YNi₃Al₄ (Im-3m, no. 229) | DFT-PBEsol (remark: doubtful: the cell and its end members may not have kept one structure) | alloy formation enthalpy from the Pm-3m parent compounds YAl and NiAl: 541.0 meV/atom
YNiAl₂ (P4/mmm, no. 123) | DFT-PBEsol (remark: doubtful: the cell and its end members may not have kept one structure) | alloy formation enthalpy from the Pm-3m parent compounds YAl and NiAl: 240.4 meV/atom